{"formula": "amorphous Ga-Zn-O with Ga:Zn = 5:1", "case": "Ga atom (bonded to 5 O; to 4 O without the defect; 3.70 Å from the defect) at an O vacancy (charge +2; the missing O was bonded to 2 Ga and 1 Zn; nearest metals Zn at 2.2 Å, Ga at 2.4 Å, Ga at 2.9 Å, Zn at 3.3 Å and Ga at 3.3 Å)", "xc": "HSE06 on r2SCAN geometries", "remark": "such values missed their lab check; a learned potential made the glass; includes a lasting rearrangement of the glass", "⁷¹Ga C_Q [MHz]": 11.9}
{"formula": "amorphous In-Ga-O with In:Ga = 1:5", "case": "Ga atom (bonded to 5 O at 1.90 to 1.98 Å), quenched, defect-free, sample ID 7", "xc": "r²SCAN", "remark": "such values missed their lab check; a learned potential made the glass", "⁷¹Ga C_Q [MHz]": 13.8, "quadrupole asymmetry parameter η": 0.28}
{"formula": "amorphous oxide with a metal composition of In:Ga:Zn = 1:3:2", "case": "Ga atom (bonded to 4 O; 3.85 Å from the defect) at an O vacancy with one H 3.9 Å away (charge -1; as H on metal; the missing O was bonded to 2 Ga and 1 Zn; the metals nearest to the vacant site are Zn at 1.2 Å, Ga at 1.8 Å, Ga at 2.2 Å, Zn at 3.1 Å and Zn at 3.6 Å)", "xc": "HSE06 on r2SCAN geometries", "remark": "such values missed their lab check; a learned potential made the glass; metals trap two of the electrons, and in HSE06 such forms are almost never as stable as charge +1; includes a lasting rearrangement of the glass", "⁷¹Ga C_Q [MHz]": -23.6}
{"formula": "amorphous In-Ga-O with In:Ga = 1:1", "case": "Ga atom (bonded to 4 O; 2.73 Å from the defect) at interstitial H (charge -1; as a hydroxyl; nearest metals Ga at 2.3 Å, In at 2.6 Å, In at 2.7 Å, Ga at 2.7 Å and Ga at 2.7 Å)", "xc": "r²SCAN", "remark": "such values missed their lab check; a learned potential made the glass; metals trap two of the electrons, and in HSE06 such forms are almost never as stable as charge +1; includes a lasting rearrangement of the glass", "⁷¹Ga C_Q [MHz]": 23.9, "quadrupole asymmetry parameter η": 0.76}
{"formula": "amorphous Ga-Zn-O with Ga:Zn = 1:1", "case": "Ga atom (bonded to 4 O; 3.14 Å from the defect) at interstitial H (charge -1; as H on metal; nearest metals Zn at 1.7 Å, Zn at 1.7 Å, Ga at 3.1 Å, Ga at 3.2 Å and Ga at 3.4 Å)", "xc": "r²SCAN", "remark": "such values missed their lab check; a learned potential made the glass; usually not the lowest form at this charge", "⁷¹Ga C_Q [MHz]": 18.8, "quadrupole asymmetry parameter η": 0.45}
{"formula": "amorphous Ga-Zn oxide (Ga:Zn = 2:1)", "case": "Ga atom (bonded to 4 O; 2.27 Å from the defect) at an O vacancy with one H 2.5 Å away (charge -1; as H on metal; the missing O was bonded to 2 Ga and 2 Zn; the metals nearest to the vacant site are Zn at 1.6 Å, Ga at 2.1 Å, Ga at 2.2 Å, Zn at 2.4 Å and Ga at 3.6 Å)", "xc": "LAK on r2SCAN geometries", "remark": "such values missed their lab check; a learned potential made the glass; metals trap two of the electrons; the sign means little, as η is near 1", "⁷¹Ga C_Q [MHz]": 10.9}
{"formula": "amorphous oxide with a metal composition of In:Ga:Zn = 2:3:1", "case": "Ga atom (bonded to 4 O; 1.97 Å from the defect) at an O vacancy (charge +2; the missing O was bonded to 1 In and 2 Ga; nearest metals Ga at 2.0 Å, In at 2.0 Å, Ga at 3.0 Å, Ga at 3.1 Å and Ga at 3.5 Å)", "xc": "LAK on r2SCAN geometries", "remark": "such values missed their lab check; a learned potential made the glass", "⁷¹Ga C_Q [MHz]": 20.2}
{"formula": "amorphous Ga-Zn oxide (Ga:Zn = 1:5)", "case": "Ga atom (bonded to 4 O; 3.59 Å from the defect) at interstitial H (charge -1; as H on metal; nearest metals Zn at 1.7 Å, Zn at 1.8 Å, Zn at 2.8 Å, Zn at 3.3 Å and Zn at 3.4 Å)", "xc": "r²SCAN", "remark": "such values missed their lab check; a learned potential made the glass; usually not the lowest form at this charge", "⁷¹Ga C_Q [MHz]": 7.8, "quadrupole asymmetry parameter η": 0.34}
{"formula": "low-density non-crystalline InGaZnO₄ (mass density 5.24 g/cm³)", "case": "Ga atom (bonded to 5 O; 3.59 Å from the defect) at an O vacancy (charge +2; the missing O was bonded to 1 In, 1 Ga and 1 Zn; nearest metals Ga at 2.4 Å, In at 2.5 Å, Zn at 2.6 Å, Ga at 2.8 Å and Zn at 3.3 Å)", "xc": "LAK on r2SCAN geometries", "remark": "such values missed their lab check; a learned potential made the glass", "⁷¹Ga C_Q [MHz]": -18.7}
{"formula": "Ga₂O₃ in the amorphous phase", "case": "Ga atom (bonded to 5 O; 3.38 Å from the defect) at an O vacancy holding one H (charge -1; as H on metal; the missing O was bonded to 3 Ga; nearest metals Ga at 1.4 Å, Ga at 1.5 Å, Ga at 2.6 Å, Ga at 2.8 Å and Ga at 3.4 Å)", "xc": "HSE06 on r2SCAN geometries", "remark": "such values missed their lab check; a learned potential made the glass; the structure isn't a minimum in HSE06; metals trap two of the electrons", "⁷¹Ga C_Q [MHz]": -11.3}
{"formula": "amorphous In-Ga-Zn oxide (In:Ga:Zn = 1:4:1)", "case": "Ga atom (bonded to 5 O; 3.44 Å from the defect) at an O vacancy holding one H (charge +1; as H on metal; the missing O was bonded to 1 In and 2 Ga; nearest metals Ga at 2.1 Å, In at 2.5 Å, Ga at 2.6 Å, Ga at 3.2 Å and Ga at 3.4 Å)", "xc": "LAK on r2SCAN geometries", "remark": "such values missed their lab check; a learned potential made the glass; the sign means little, as η is near 1", "⁷¹Ga C_Q [MHz]": -15.3}
{"formula": "amorphous In-Ga-O with In:Ga = 1:2", "case": "Ga atom (bonded to 4 O; 3.96 Å from the defect) at an O vacancy (charge +2; the missing O was bonded to 1 In and 2 Ga; nearest metals In at 2.4 Å, Ga at 2.5 Å, Ga at 2.6 Å, Ga at 2.8 Å and Ga at 3.2 Å)", "xc": "r²SCAN", "remark": "such values missed their lab check; a learned potential made the glass; includes a lasting rearrangement of the glass", "⁷¹Ga C_Q [MHz]": 17.7, "quadrupole asymmetry parameter η": 0.45}
{"formula": "amorphous oxide with a metal composition of In:Ga:Zn = 1:3:6", "case": "Ga atom (bonded to 4 O; 3.08 Å from the defect) at interstitial H (charge -1; as a hydroxyl; nearest metals Zn at 2.4 Å, Zn at 2.4 Å, Ga at 2.6 Å, In at 2.7 Å and Ga at 3.0 Å)", "xc": "r²SCAN", "remark": "such values missed their lab check; a learned potential made the glass; metals trap two of the electrons, and in HSE06 such forms are almost never as stable as charge +1; includes a lasting rearrangement of the glass; the sign means little, as η is near 1", "⁷¹Ga C_Q [MHz]": 16.4, "quadrupole asymmetry parameter η": 0.92}
{"formula": "amorphous In-Ga-O with In:Ga = 2:1", "case": "Ga atom (bonded to 4 O; 2.92 Å from the defect) at an O vacancy holding one H (charge -1; as H on metal; the missing O was bonded to 2 In and 2 Ga; nearest metals In at 1.9 Å, Ga at 1.9 Å, Ga at 2.1 Å, In at 2.6 Å and Ga at 3.5 Å)", "xc": "LAK on r2SCAN geometries", "remark": "such values missed their lab check; a learned potential made the glass; metals trap two of the electrons, and in HSE06 such forms are almost never as stable as charge +1", "⁷¹Ga C_Q [MHz]": 21.3}
{"formula": "amorphous oxide with a metal composition of In:Ga:Zn = 10:1:1", "case": "Ga atom (with a share of the trapped electrons; neighbours O at 1.89, 1.94, 1.98 and 2.06 Å; nearest metal In at 2.71 Å; 2.72 Å from the defect) at an O vacancy holding one H (charge -1; as H on metal; the missing O was bonded to 4 In; nearest metals In at 2.0 Å, In at 2.5 Å, In at 2.5 Å, Ga at 2.7 Å and In at 3.2 Å)", "xc": "LAK on r2SCAN geometries", "remark": "such values missed their lab check; a learned potential made the glass; it may ionize in a larger cell; metals trap two of the electrons, and in HSE06 such forms are almost never as stable as charge +1; includes a lasting rearrangement of the glass", "⁷¹Ga C_Q [MHz]": 13.9, "quadrupole asymmetry parameter η": 0.39}
{"formula": "amorphous Ga-Zn-O with Ga:Zn = 1:2", "case": "Ga atom (bonded to 4 O; 3.00 Å from the defect) at interstitial H (charge +1; as a hydroxyl; nearest metals Zn at 2.2 Å, Ga at 2.5 Å, Zn at 2.5 Å, Zn at 2.9 Å and Ga at 3.0 Å)", "xc": "HSE06 on r2SCAN geometries", "remark": "such values missed their lab check; a learned potential made the glass", "⁷¹Ga C_Q [MHz]": -12.8}
{"formula": "amorphous oxide with a metal composition of In:Ga:Zn = 2:1:2", "case": "Ga atom (bonded to 4 O; 3.80 Å from the defect) at interstitial H (charge +1; as a hydroxyl; nearest metals Zn at 2.4 Å, Zn at 2.4 Å, In at 2.5 Å, In at 2.6 Å and Ga at 2.7 Å)", "xc": "HSE06 on r2SCAN geometries", "remark": "such values missed their lab check; a learned potential made the glass", "⁷¹Ga C_Q [MHz]": -17.4}
{"formula": "amorphous oxide with a metal composition of In:Ga:Zn = 3:1:1", "case": "Ga atom (bonded to 5 O at 1.82 to 2.29 Å), quenched, defect-free, sample ID 8", "xc": "r²SCAN", "remark": "such values missed their lab check; a learned potential made the glass; the sign means little, as η is near 1", "⁷¹Ga C_Q [MHz]": -18.2, "quadrupole asymmetry parameter η": 0.95}